Q: What does GGA-PBEsol give for FePdTe4 (space group P2/m)?
A: The volume is 22.9 Å3/atom.

Q: What does HSE give for a neutral Zr vacancy in Zr2MoCu (space group Fm-3m) (32-atom cell)?
A: The electronic density of states near the Fermi level (within about 0.4 eV) is 0.565 states/eV per atom.

Q: What does r2SCAN+D3(BJ) give for Sc substituting for Zr in ZrTeSe4 (space group P2/m) (1 in 4)?
A: The theoretical largest E_g near the Fermi energy is 1.006 eV and the theoretical HOMO-LUMO gap is 0.000 eV.

Task: estimate the rVV10 result for the neutral tin vacancy (site 1 of 2) in Sn4TiSe10 (space group P-3m1) (supercell size: 45 atoms, reference: pure elements).
Answer: energy of formation 3.83 eV

Q: What does PBEsol+D3(BJ) give for a neutral C vacancy (site 3 of 3) in Si6C5Ge (space group P-4m2) (48-atom cell) (remark: doubtful: the cell's symmetry or starting geometry may have kept it from a lower structure)?
A: The electronic density of states near the Fermi level (within about 0.4 eV) is 0.167 states/eV per atom.

Q: What does HISS give for palladium at the nickel position in NiRu2Mo (space group P4/mmm) (1 in every 8 substituted)?
A: The electronic density of states near the Fermi level (within about 0.4 eV) is 0.391 states/eV per atom.

Q: What does r²SCAN give for a neutral Mg vacancy (site 4 of 4) in Mg4Pt5Sn6 (space group Cm) (45-atom cell)?
A: The average outward breathing displacement of the defect's nearest neighbours is 0.037 angstrom and the maximum atomic displacement in the host lattice is 0.064 angstrom.

Q: What does mBEEF give for rhenium at the indium position in rock-salt indium arsenide (1 in every 16 substituted) (remark: doubtful: it includes the strain energy of another functional's geometry)?
A: The energy of substitution is 1.03 eV.

Task: estimate the r²SCAN result for a neutral sodium self-interstitial in NaGeP (space group R3m) (supercell size: 48 atoms, reference: pure elements) (remark: doubtful).
Answer: energy of formation 1.42 eV

Task: estimate the PET-MAD-S 1.6 (machine-learned potential) result for Cd2RbKF6 (space group Fm-3m).
Answer: θ_D^el 310.6 K

Task: estimate the PET-OMat-S (machine-learned potential) result for Ir2RbCs3Cl2Br10 (space group Pmm2).
Answer: bulk modulus B 9 GPa

Task: estimate the r²SCAN result for indium at the cobalt position in ZrCo2Si2 (space group I4/mmm) (1 in every 10 substituted).
Answer: energy of substitution 3.34 eV

Q: What does GGA-PBEsol give for the (100) surface of TiSiC2 (space group P-4m2) (11.1 Å film)?
A: The ionisation energy is 4.40 eV.

Task: estimate the PBEsol+DMFT result for Pt7Cr (space group Fm-3m).
Answer: largest paramagnetic-state d-shell local moment at long times 3.935 Bohr magnetons and max. d-shell μ_inst 4.087 Bohr magnetons

Task: estimate the r²SCAN result for the (001) facet of Ag3Pt2 (space group I4/mmm) (10.3 Å slab).
Answer: surface energy per unit area 1.13 J m-2

Task: estimate the r2SCAN+D3(BJ) result for P substituting for S (site 6 of 10) in ZrTi2Sn2S10 (space group P3m1) (1 in 30) (remark: doubtful).
Answer: total magnetic moment per cell 1 Bohr magnetons and maximum atom-resolved spin moment 0.288 Bohr magnetons

Task: estimate the HSE result for germanium monosulfide (GeS) (space group Amm2).
Answer: electronic density of states near the Fermi level (within about 0.4 eV) 0.039 states/eV per atom

Task: estimate the HSE result for the (010) facet of ordered InP0.5As0.5 (space group Pmc21) (21.9 Å slab).
Answer: surface energy per unit area 0.50 J m-2

Task: estimate the GGA-PBEsol result for a (001) film of Zn5Mn2 (thickness ≈ 10 Å, indexed as {11-23} in the underlying hexagonal cell, Fe substituted for the outermost Mn).
Answer: electronic density of states near the Fermi level (within about 0.2 eV) 0.621 states/eV per atom, spin polarisation in the vicinity of the Fermi level -39.23 % and maximum atom-resolved spin moment 2.922 Bohr magnetons

Q: What does LDA give for Al2CuNi3 (space group P4/mmm)?
A: The volume is 11.1 Å3/atom.

Q: What does HSE give for the (110) surface of IrRh (space group Pmmn) (11.0 Å film)?
A: The E_vac − E_F is 5.33 eV.

Q: What does HISS give for CaCoSb2 (space group P4/nmm)?
A: The electronic density of states near the Fermi level (within about 0.2 eV) is 0.276 states/eV per atom, the spin polarisation in the vicinity of the Fermi level is 20.38 % and the maximum atom-resolved spin moment is 1.871 Bohr magnetons.

Q: What does GGA-PBEsol give for gold at the palladium position (site 2 of 2) in palladium pyrophosphate (Pd2P2O7) (space group C2/c) (1 in every 8 substituted)?
A: The total magnetic moment per cell is 1 Bohr magnetons and the maximum atom-resolved spin moment is 0.467 Bohr magnetons.

Task: estimate the DSH result for a neutral cesium self-interstitial in BiMnCsCl6 (space group P312) (27-atom simulation cell).
Answer: theoretical largest E_g near the Fermi energy 3.256 eV, theoretical HOMO-LUMO gap 3.082 eV, total magnetic moment per cell 14 Bohr magnetons and maximum atom-resolved spin moment 4.664 Bohr magnetons

Task: estimate the HSE result for the neutral arsenic vacancy (site 2 of 5) in Ga2In6P3As5 (space group P1) (supercell size: 32 atoms, reference: pure elements) (remark: doubtful: it includes the strain energy of another functional's geometry).
Answer: energy of formation 2.88 eV

Q: What does rVV10 give for the neutral lanthanum vacancy in La2SeF2Cl2 (space group R-3m) (supercell size: 28 atoms, reference: pure elements) (remark: doubtful: the cell, or its vacuum, may be too small for this result)?
A: The energy of formation is 9.46 eV.

Task: estimate the HSE result for GaIn8Si (space group P1) (remark: doubtful: the cell and its end members may not have kept one structure).
Answer: In4Ga–In4Si mixing energy (P-1 endmembers as reference) 11.81 meV per atom

Task: estimate the r²SCAN result for the (001) facet of scheelite-type calcium molybdate (space group I41/a) (11.3 Å slab).
Answer: ionisation energy 7.72 eV

Q: What does rVV10 give for a sheet of VP2S6 (space group R3) (2 ML)?
A: The E_vac − E_F is 5.89 eV.

Q: What does LDA give for the (100) surface of Zn6S5Te (space group C2) (11.6 Å film)?
A: The ionisation energy is 5.71 eV.

Task: estimate the r2SCAN+rVV10 result for platinum at the cobalt position in CoMn3V2Si2 (space group R3m) (1 in every 4 substituted).
Answer: energy of substitution 0.38 eV

Task: estimate the EAM (force field) result for AgCu2Ni4 (space group Amm2).
Answer: volume 12.3 Å3/atom